According to LAK on r2SCAN geometries, a Ga atom (bonded to 4 O; 3.54 Å from the defect) at interstitial H (charge +1; as a hydroxyl; nearest metals Ga at 2.4 Å, Ga at 2.4 Å, Ga at 2.8 Å, Ga at 3.0 Å and Ga at 3.3 Å) in Ga₂O₃ (amorphous) (remark: such values missed their lab check; a learned potential made the glass) has a quadrupole coupling C_Q of ⁷¹Ga of -13.7 MHz.